Simulation summary

* Si: the Si(001) surface with 4 Ge added, structure 80fc6f: PBEsol relative energy (starting structure = 0) -0.31 eV